Simulation summary

tetragonal Ba<sub>2</sub>Ag<sub>2</sub>SeTeF<sub>2</sub> (space group #99) ((100) biaxial strain, ε<sub>∥</sub> = +3%, ε<sub>⊥</sub> = 0) was studied in DD-RSH-CAM, where its theoretical E<sub>g</sub>^dir equals 2.575 eV.